Simulation summary

hydroxylated monoclinic ZrO2(-111), with 4.5 bridging OH per nm², surface Zr atom (bonded to 6 O; 1.4 Å below the adsorbate-free surface's top heavy atom) beside the adsorbed product of the step OH* + MeSO3H → O3SMe* + H2O, coverage 0.75 per nm² by PBEsol ΔSCF on r²SCAN+rVV10 geometries (remark: its lab check passed, but had no case like this; the product may have lower forms; less sure for a transition metal in a compound) -> core-level Zr 3d5/2 binding-energy shift (relative to the substrate's own line) 0.37 eV